| Formula | Symmetry | Case | experimental value | Theory | Remark | Result |
|---|---|---|---|---|---|---|
| Ta4W5 | I4/mmm | - | - | EAM (force field) | - | stiffness matrix element C44 122.6 GPa; ν_VRH 0.312; polycrystalline longitudinal sound velocity 4.665 km/s; isotropic aggregate VS 2.440 km/s; Debye temperature (elastic) 318.1 K |
| Mn6CN2 | P-31m | - | - | r²SCAN | doubtful | stiffness matrix element C44 111.8 GPa; orbital moment of the most magnetic element 0.013 μB; ν_VRH 0.256; polycrystalline longitudinal sound velocity 6.815 km/s; isotropic aggregate VS 3.903 km/s; Debye temperature (elastic) 597.8 K |
| Mg4Pd3In | P4/mmm | - | - | PET-MAD-S 1.6 (machine-learned potential) | - | stiffness matrix element C44 58.82 GPa; ν_VRH 0.335; polycrystalline longitudinal sound velocity 4.281 km/s; isotropic aggregate VS 2.133 km/s; Debye temperature (elastic) 277.0 K |
| Pb2ZnSeTe2 | I4/mmm | - | - | PET-OMat-S (machine-learned potential) | - | stiffness matrix element C44 7.61 GPa; ν_VRH 0.237; polycrystalline longitudinal sound velocity 2.449 km/s; isotropic aggregate VS 1.438 km/s; Debye temperature (elastic) 149.6 K |
| ordered HgSe0.25S0.25Te0.5 | I-4 | - | - | SevenNet-l3i5 (machine-learned potential) | - | stiffness matrix element C44 16.87 GPa; ν_VRH 0.370; polycrystalline longitudinal sound velocity 2.690 km/s; isotropic aggregate VS 1.221 km/s; Debye temperature (elastic) 128.2 K |
| BiTlSeTe | P-6m2 | - | - | PET-OMat-S (machine-learned potential) | - | stiffness matrix element C44 14.42 GPa; ν_VRH 0.309; polycrystalline longitudinal sound velocity 2.550 km/s; isotropic aggregate VS 1.340 km/s; Debye temperature (elastic) 138.2 K |
| YFe2NiGa4 | R-3m | - | - | SevenNet-l3i5 (machine-learned potential) | - | stiffness matrix element C44 39.77 GPa; ν_VRH 0.353; polycrystalline longitudinal sound velocity 4.547 km/s; isotropic aggregate VS 2.169 km/s; Debye temperature (elastic) 292.4 K |
| 2H-LiTaSe2 | P63/mmc | - | - | SevenNet-0 (machine-learned potential) | - | stiffness matrix element C44 16.82 GPa; ν_VRH 0.328; polycrystalline longitudinal sound velocity 3.477 km/s; isotropic aggregate VS 1.759 km/s; Debye temperature (elastic) 222.1 K |
| Nb8Cu | I4/mmm | - | - | SevenNet-0 (machine-learned potential) | - | stiffness matrix element C44 12.11 GPa; ν_VRH 0.454; polycrystalline longitudinal sound velocity 4.662 km/s; isotropic aggregate VS 1.357 km/s; Debye temperature (elastic) 176.6 K |
| BaRuGeO6 | P312 | - | - | SevenNet-l3i5 (machine-learned potential) | - | stiffness matrix element C44 29.95 GPa; ν_VRH 0.332; polycrystalline longitudinal sound velocity 4.946 km/s; isotropic aggregate VS 2.479 km/s; Debye temperature (elastic) 337.2 K |
| Cd2Zn4S3Se3 | P3m1 | - | - | PET-MAD-S 1.6+D3(BJ) (machine-learned potential) | - | stiffness matrix element C44 18.76 GPa; ν_VRH 0.338; polycrystalline longitudinal sound velocity 4.324 km/s; isotropic aggregate VS 2.138 km/s; Debye temperature (elastic) 252.7 K |
| RbKTiCl6 | I-4 | on the lattice of RbKZrCl6 | - | PET-OMAD-S+D3(BJ) (machine-learned potential) | - | stiffness matrix element C44 8.04 GPa; ν_VRH 0.236; polycrystalline longitudinal sound velocity 2.693 km/s; isotropic aggregate VS 1.584 km/s; Debye temperature (elastic) 176.1 K |
| Ni2RuTaO6 | R3 | - | - | PET-OMat-S (machine-learned potential) | - | stiffness matrix element C44 103.2 GPa; ν_VRH 0.316; polycrystalline longitudinal sound velocity 6.268 km/s; isotropic aggregate VS 3.249 km/s; Debye temperature (elastic) 489.0 K |
| Si3C2Sn | P3m1 | - | - | MACE-MPA-0 (machine-learned potential) | - | stiffness matrix element C44 41.49 GPa; ν_VRH 0.320; empirical Vickers hardness estimate 6.843 GPa; polycrystalline longitudinal sound velocity 6.527 km/s; isotropic aggregate VS 3.359 km/s; Debye temperature (elastic) 447.8 K |
| SnTe2 | R-3m | - | - | rev-vdW-DF2 | - | stiffness matrix element C44 -7.46 GPa |
| MnAl2GeO6 | R3 | - | - | GGA-PBEsol | - | stiffness matrix element C44 88.54 GPa; maximum local spin moment 4.127 μB; ν_VRH 0.289; polycrystalline longitudinal sound velocity 8.423 km/s; isotropic aggregate VS 4.588 km/s; Debye temperature (elastic) 723.0 K |
| Ni2PdAl | P4/mmm | - | - | EAM (force field) | - | stiffness matrix element C44 57.72 GPa; ν_VRH 0.341; polycrystalline longitudinal sound velocity 4.386 km/s; isotropic aggregate VS 2.156 km/s; Debye temperature (elastic) 302.4 K |
| Au2In4Pb | I4mm | - | - | PET-OMAD-S (machine-learned potential) | - | stiffness matrix element C44 7.93 GPa; ν_VRH 0.435; polycrystalline longitudinal sound velocity 2.350 km/s; isotropic aggregate VS 0.796 km/s; Debye temperature (elastic) 94.50 K |
| ZnInAsS | R3m | - | - | PET-MAD-S 1.6 (machine-learned potential) | - | stiffness matrix element C44 25.29 GPa; ν_VRH 0.305; polycrystalline longitudinal sound velocity 4.402 km/s; isotropic aggregate VS 2.331 km/s; Debye temperature (elastic) 267.8 K |
| CaCd2AsSb | P3m1 | - | - | PET-OMat-S (machine-learned potential) | - | stiffness matrix element C44 18.44 GPa; ν_VRH 0.282; polycrystalline longitudinal sound velocity 3.587 km/s; isotropic aggregate VS 1.977 km/s; Debye temperature (elastic) 218.3 K |
| Co2B | P63/mmc | - | - | MACE-MPA-0 (machine-learned potential) | - | stiffness matrix element C44 112.8 GPa; ν_VRH 0.292; polycrystalline longitudinal sound velocity 6.712 km/s; isotropic aggregate VS 3.639 km/s; Debye temperature (elastic) 579.7 K |
| Mg5HgSe3Te3 | P3m1 | - | - | SevenNet-l3i5 (machine-learned potential) | - | stiffness matrix element C44 12.29 GPa; ν_VRH 0.334; polycrystalline longitudinal sound velocity 3.620 km/s; isotropic aggregate VS 1.810 km/s; Debye temperature (elastic) 191.9 K |
| Ti2O3 | Ia-3 | on the lattice of Mn2O3 | unstrained Ti2O3 (corundum, R-3c): Debye temperature = 674 K (calorimetric); unstrained Ti2O3 (α-Al2O3 type, R-3c): Poisson's ratio = 0.303 (300 K, Hill average of single-crystal constants, ultrasonic pulse), longitudinal speed of sound = 8.523 km/s (300 K, Hill average of single-crystal constants, ultrasonic pulse), transverse speed of sound = 4.529 km/s (300 K, Hill average of single-crystal constants, ultrasonic pulse) | r²SCAN | - | stiffness matrix element C44 63.50 GPa; maximum local spin moment 0.744 μB; ν_VRH 0.371; polycrystalline longitudinal sound velocity 8.248 km/s; isotropic aggregate VS 3.731 km/s; Debye temperature (elastic) 573.7 K |
| MgSn2Sb2 | R-3m | on the lattice of MgSn2As2 | - | PET-MAD-S 1.6 (machine-learned potential) | - | stiffness matrix element C44 59.50 GPa; ν_VRH 0.326; polycrystalline longitudinal sound velocity 4.461 km/s; isotropic aggregate VS 2.267 km/s; Debye temperature (elastic) 261.5 K |